At the MS-B86bl level, the (11-20) surface of InAl3As2Sb2 (P3m1) (6.4 Å film) (remark: doubtful: it includes the strain energy of another functional's geometry) shows a surface energy per unit area of 0.44 J/m2.
At the PBEsol level, Cl_{O} (site 2 of 4) in Sc3AlO6 (Cmc2_1) (1 out of 24) shows a total magnetic moment per cell of 1 μB and a largest atomic spin magnetic moment of 0.112 μB.
At the r2SCAN level, the (100) surface plane of B3N2As (I-4m2) (d_slab = 5.7 Å) shows a surface energy per unit area of 0.66 J/m2.
At the MACE-MPA-0 (machine-learned potential) level, SrGaBi (Pnma) (remark: without LO-TO splitting) shows a highest optical phonon frequency at Γ of 162 1/cm.
According to r2SCAN, S substituting for O (next to 1 Sc and 2 Ta) in ScTaO4 (P21/c) (1 in 24) has a length of lattice vector a of 5.763 Å, a b lattice parameter of 4.821 Å, a unit-cell edge length c of 5.769 Å, a mean dopant–neighbour distance over the 3 closest atoms of 2.393 Å and a relative change in volume per atom of 2.749 %.
At the HSE06 level, CoNi3Cu2 (P3m1) (remark: doubtful: the cells may be in different spin or electronic states, so their differences needn't come from the stated change) shows a largest atomic spin magnetic moment of 2.074 μB.
At the r²SCAN+SOC level, the (001) surface plane of La2Au4Ag3 (Fmmm) (d_slab = 14.5 Å) shows an E_vac − EF of 3.80 eV.
At the r2SCAN level, the (10-10) surface plane of BaMnP2Se8 (P-3) (d_slab = 10.5 Å) shows a largest atomic spin magnetic moment of 3.488 μB.
At the PET-OMAD-S (machine-learned potential) level, the (010) surface plane of MoPd2Si3 (Pmc2_1) (d_slab = 18.3 Å) shows a surface energy per unit area of 2.78 J/m2.
At the r2SCAN level, MnFe (P-3m1) (remark: doubtful: it includes the strain energy of another functional's geometry) shows an enthalpy of mixing ΔH_mix with respect to pure P6/mmm iron and P6/mmm manganese of 135.0 meV/atom.
According to HISS, In2SnGeTe4 (P2/m) has a near-Fermi-level density of states (DOS, window half-width ≈ 0.4 eV) of 0.326 states/eV per atom.
According to HLE16, Ba_{La} in Sr2LaTaO6 (P2_1/c) (1 out of 4) has a total magnetic moment per cell of 1.001 μB and a largest atomic spin magnetic moment of 0.190 μB.
According to SCAN+rVV10, FeRu2B3 (R32) has a volume per atom of 9.3 Å^3/atom.
According to HSE06, neutral v_{Co} in ScCo2C (P6_222) (calculated in a cell of 36 atoms) has a near-Fermi-level density of states (DOS, window half-width ≈ 0.4 eV) of 0.419 states/eV per atom.
According to HSE06, a (110) film of SnAu (about 15 Å thick) has a calculated band-gap energy of 0.00 eV.
At the HSE06 level, Ba3SiI2 (Fddd) shows a calculated max. energy gap near EF of 0.657 eV and a calculated electronic gap between occupied and empty levels of 0.657 eV.
According to HSE06, a film, in (001) orientation, of La3Pt2Cu4 (thickness ≈ 8 Å, indexed as {10-11} in the underlying hexagonal cell) has a near-Fermi-level density of states (DOS, window half-width ≈ 0.2 eV) of 0.434 states/eV per atom.
According to r²SCAN+rVV10, Pb4Sn4Se2SbTe5 (Cm) (close pair) has a pair association energy (negative favors association) of -0.004 eV.
According to HSE12s, the (11-20) surface plane of ZrNbCAs (P-3m1) (d_slab = 6.7 Å) (remark: doubtful: the differences between the cells may be largely numerical noise or rounding) has an E_vac − EF of 3.98 eV.
According to PBEsol, CaRu2O6 (P-31m) has an E_form of -1.54 eV per atom.
At the SCAN+rVV10 level, Al_{In} (next to 1 P and 3 Sb) in InGaPSb (Cm) (1 out of 9) shows a calculated electronic gap between occupied and empty levels of 0.000 eV.
At the PBEsol level, Ge_{Al} (next to 4 As) in Ga5Al2P3As4 (P1) (1 out of 4) (remark: doubtful) shows a substitution energy E_sub of 1.58 eV.
According to HSE06, N_{B} in W2B (I4/mcm) (1 out of 8) has a near-Fermi-level density of states (DOS, window half-width ≈ 0.4 eV) of 0.414 states/eV per atom.
According to PBEsol, neutral v_{Sr} in SrRh4P3 (P4/mmm) (calculated in a cell of 32 atoms) has a near-Fermi-level density of states (DOS, window half-width ≈ 0.4 eV) of 0.361 states/eV per atom.